First-principles data

SevenNet-0 (machine-learned potential) predicts that Ir₃Cu in P4/mmm, No. 123 has a C44 of 68.87 GPa, a Poisson's ratio (Voigt–Reuss–Hill average) of 0.410, a polycrystalline P-wave velocity of 4.383 km s⁻¹, an isotropic aggregate VS of 1.715 km s⁻¹ and a Debye temperature (elastic) of 238.4 K.
MACE-MPA-0 (machine-learned potential) predicts that MgTa₂C in P6₃/mmc, No. 194 has a C44 of 44.26 GPa, a Poisson's ratio (Voigt–Reuss–Hill average) of 0.314, a polycrystalline P-wave velocity of 4.478 km s⁻¹, an isotropic aggregate VS of 2.332 km s⁻¹ and a Debye temperature (elastic) of 311.6 K.
GGA-PBEsol predicts that CoP2O6 in P-31m (remark: not the ground state) has a C44 of 69.75 GPa, a largest single-site spin moment (m_max) of 2.601 Bohr magnetons, a Poisson's ratio (Voigt–Reuss–Hill average) of 0.269, a polycrystalline P-wave velocity of 8.647 km s⁻¹, an isotropic aggregate VS of 4.861 km s⁻¹ and a Debye temperature (elastic) of 786.5 K.
MACE-MPA-0 (machine-learned potential) gives SrAl₂HfO₆ in R3, No. 146 a C44 of 68.80 GPa, a Poisson's ratio (Voigt–Reuss–Hill average) of 0.262, a polycrystalline P-wave velocity of 6.529 km s⁻¹, an isotropic aggregate VS of 3.707 km s⁻¹ and a Debye temperature (elastic) of 553.2 K.
MACE-MPA-0 (machine-learned potential) gives Zr₂PdCu₃In₂ in P4̄m2, No. 115 a C44 of 75.52 GPa, a Poisson's ratio (Voigt–Reuss–Hill average) of 0.314, a polycrystalline P-wave velocity of 4.724 km s⁻¹, an isotropic aggregate VS of 2.458 km s⁻¹ and a Debye temperature (elastic) of 317.5 K.
PET-OMat-S (machine-learned potential) predicts that NbTiZnIn in P4mm, No. 99 has a C44 of 81.92 GPa, a Poisson's ratio (Voigt–Reuss–Hill average) of 0.294, a polycrystalline P-wave velocity of 5.016 km s⁻¹, an isotropic aggregate VS of 2.710 km s⁻¹ and a Debye temperature (elastic) of 345.3 K.
PET-OMat-S (machine-learned potential) predicts that Nb₃FeRh₂ in P4/mmm, No. 123 has a C44 of 63.83 GPa, a Poisson's ratio (Voigt–Reuss–Hill average) of 0.378, a polycrystalline P-wave velocity of 5.353 km s⁻¹, an isotropic aggregate VS of 2.369 km s⁻¹ and a Debye temperature (elastic) of 319.6 K.
PET-OMat-S (machine-learned potential) gives B₂NP in P4̄m2, No. 115 a C44 of 210.5 GPa, a Poisson's ratio (Voigt–Reuss–Hill average) of 0.160, an empirically predicted hardness HV of 29.19 GPa, a polycrystalline P-wave velocity of 12.22 km s⁻¹, an isotropic aggregate VS of 7.772 km s⁻¹ and a Debye temperature (elastic) of 1240 K.
MACE-MPA-0 (machine-learned potential) gives Sc2GeTe in P63/mmc a C44 of 57.21 GPa, a Poisson's ratio (Voigt–Reuss–Hill average) of 0.224, a polycrystalline P-wave velocity of 4.938 km s⁻¹, an isotropic aggregate VS of 2.946 km s⁻¹ and a Debye temperature (elastic) of 339.4 K.
PET-OMAD-S (machine-learned potential) gives ZrZnIn in P6₃/mmc, No. 194 (remark: doubtful: the cell is unstable against strain in DFT) a C44 of 23.46 GPa and a Poisson's ratio (Voigt–Reuss–Hill average) of 0.433.
GGA-PBEsol predicts that ZnHgSe₂ in P3m1, No. 156 has a C44 of 16.26 GPa, a Poisson's ratio (Voigt–Reuss–Hill average) of 0.351, a polycrystalline P-wave velocity of 3.415 km s⁻¹, an isotropic aggregate VS of 1.637 km s⁻¹ and a Debye temperature (elastic) of 186.2 K.
GGA-PBEsol gives Ga₃Al₃B₂Sb₈ in R3m, No. 160 a C44 of 29.53 GPa, a Poisson's ratio (Voigt–Reuss–Hill average) of 0.265, an empirically predicted hardness HV of 4.973 GPa, a polycrystalline P-wave velocity of 4.484 km s⁻¹, an isotropic aggregate VS of 2.534 km s⁻¹ and a Debye temperature (elastic) of 283.2 K.
MACE-MPA-0 (machine-learned potential) gives Cd₃Zn₂S₄Se in R3m, No. 160 a C44 of 12.70 GPa, a Poisson's ratio (Voigt–Reuss–Hill average) of 0.352, a polycrystalline P-wave velocity of 4.021 km s⁻¹, an isotropic aggregate VS of 1.922 km s⁻¹ and a Debye temperature (elastic) of 221.7 K.
PET-OMat-S (machine-learned potential) predicts that Na2SrPbI6 in R3 has a C44 of 6.76 GPa, a Poisson's ratio (Voigt–Reuss–Hill average) of 0.328, a polycrystalline P-wave velocity of 2.258 km s⁻¹, an isotropic aggregate VS of 1.141 km s⁻¹ and a Debye temperature (elastic) of 108.5 K.
MACE-MPA-0 (machine-learned potential) gives cerium oxytelluride in P3̄m1, No. 164 a C44 of 61.23 GPa, a Poisson's ratio (Voigt–Reuss–Hill average) of 0.251, a polycrystalline P-wave velocity of 4.497 km s⁻¹, an isotropic aggregate VS of 2.592 km s⁻¹ and a Debye temperature (elastic) of 310.7 K.
PET-OMat-S (machine-learned potential) predicts that HgCd₂Zn₃Te₆ in P3m1, No. 156 has a C44 of 14.38 GPa, a Poisson's ratio (Voigt–Reuss–Hill average) of 0.308, a polycrystalline P-wave velocity of 3.162 km s⁻¹, an isotropic aggregate VS of 1.665 km s⁻¹ and a Debye temperature (elastic) of 172.8 K.
PET-OMat-S (machine-learned potential) predicts that Nb₂CrZn in P4/mmm, No. 123 has a C44 of 21.48 GPa, a Poisson's ratio (Voigt–Reuss–Hill average) of 0.400, a polycrystalline P-wave velocity of 5.048 km s⁻¹, an isotropic aggregate VS of 2.065 km s⁻¹ and a Debye temperature (elastic) of 277.6 K.
GGA-PBEsol gives Ag3SO4F in P-43m a C44 of 3.15 GPa, a Poisson's ratio (Voigt–Reuss–Hill average) of 0.477, a polycrystalline P-wave velocity of 3.642 km s⁻¹, an isotropic aggregate VS of 0.762 km s⁻¹ and a Debye temperature (elastic) of 108.7 K.
SevenNet-l3i5 (machine-learned potential) gives CdPb₃Se₃Te in R3m, No. 160 a C44 of 8.61 GPa, a Poisson's ratio (Voigt–Reuss–Hill average) of 0.365, a polycrystalline P-wave velocity of 2.057 km s⁻¹, an isotropic aggregate VS of 0.947 km s⁻¹ and a Debye temperature (elastic) of 96.97 K.
PET-MAD-S 1.6 (machine-learned potential) predicts that NaSrInF6 in P312 has a C44 of 35.50 GPa, a Poisson's ratio (Voigt–Reuss–Hill average) of 0.331, a polycrystalline P-wave velocity of 4.494 km s⁻¹, an isotropic aggregate VS of 2.258 km s⁻¹ and a Debye temperature (elastic) of 299.7 K.
PET-MAD-S 1.6 (machine-learned potential) predicts that InBN₂ in P4̄m2, No. 115 has a C44 of 91.32 GPa, a Poisson's ratio (Voigt–Reuss–Hill average) of 0.301, a polycrystalline P-wave velocity of 7.447 km s⁻¹, an isotropic aggregate VS of 3.971 km s⁻¹ and a Debye temperature (elastic) of 614.2 K.
PET-MAD-S 1.6+D3(BJ) (machine-learned potential) gives YGa₂AlN₄ in I4̄, No. 82 a C44 of 106.1 GPa, a Poisson's ratio (Voigt–Reuss–Hill average) of 0.324, a polycrystalline P-wave velocity of 7.093 km s⁻¹, an isotropic aggregate VS of 3.622 km s⁻¹ and a Debye temperature (elastic) of 521.5 K.
DFT-LDA predicts that In3AlAs2Sb2 in P3m1 has a C44 of 20.58 GPa, a Poisson's ratio (Voigt–Reuss–Hill average) of 0.302, an empirically predicted hardness HV of 3.694 GPa, a polycrystalline P-wave velocity of 3.984 km s⁻¹, an isotropic aggregate VS of 2.122 km s⁻¹ and a Debye temperature (elastic) of 229.2 K.
PET-OMat-S (machine-learned potential) gives PdNiSn₄ in R3̄m, No. 166 a C44 of 17.46 GPa, a Poisson's ratio (Voigt–Reuss–Hill average) of 0.439, a polycrystalline P-wave velocity of 3.295 km s⁻¹, an isotropic aggregate VS of 1.084 km s⁻¹ and a Debye temperature (elastic) of 130.7 K.